compound & symmetry & case & method & remark & result \\
\hline
4H-BaCrO3 & P63/mmc & neutral O vacancy (site 2 of 2), 40-atom cell & DFT (PBEsol) & not the ground state & mean outward shift of the defect site's first shell of neighbours 0.136 Å; largest shift of a host atom 0.265 Å \\
monoclinic Ga$_5$AlAsSb$_5$ & Pm, #6 & B$_{Ga}$ (site 5 of 5), 1 out of 20 & DFT (r2SCAN) & - & substitution energy 2.30 eV \\
monoclinic Bi$_2$Sb$_4$SeTe$_8$ & C2/m, #12 & 2D sheet, 1L & r2SCAN+D3(BJ) & - & ionization potential 5.14 eV \\
Zr$_2$Al$_3$ & - & thin (110)-oriented layer, around 9 Å thick, {210} surface in the parent cubic setting & DFT (PBEsol) & - & density of states within about 0.2 eV of the Fermi level 0.792 states/eV per atom \\
tetragonal Ti$_6$CuNi & P4/mmm, #123 & - & DFT (r2SCAN) & - & lattice constant a 2.917 Å; lattice constant c 7.245 Å; density 5.514 g/cm³; mean distance to the nearest neighbour 2.694 Å; mean distance from Cu to its 12 nearest neighbours 2.733 Å; mean distance from Ni to its 12 nearest neighbours 2.733 Å \\
La4SnSe3 & I4/mmm & - & DFT (PBEsol) & - & density of states within about 0.2 eV of the Fermi level 0.454 states/eV per atom; shear modulus (Hill average) 35.24 GPa; Young's modulus (Hill average) 90.06 GPa; elastic constant C11 167.0 GPa; elastic constant C12 16.45 GPa; elastic constant C13 16.78 GPa \\
rhombohedral MgGa$_2$Te$_4$ & R-3m, #166 & - & HISS & - & mean electron mass 0.12 electron masses \\
Ti2As & P31m & Hf substituting for Ti (11-fold site), 1 in 18 & OFR2 & - & density of states within about 0.4 eV of the Fermi level 0.964 states/eV per atom \\